DFT results

- Rb3Sc2UTe6 (C2/m, monoclinic): r²SCAN+rVV10 electrons per atom (filled shells, Rb 4p) 6.0, band centre from the valence band top (filled shells, Rb 4p) -12.43 eV, electrons per atom (filled shells, Sc 3d) 1.6, band centre from the valence band top (filled shells, Sc 3d) -2.89 eV, electrons per atom (filled shells, U 6d) 2.0, electrons per atom (filled shells, U 5f) 3.2
- CsUH2Cl8 (P-1, triclinic): r²SCAN+rVV10 electron effective mass 13.00 electron masses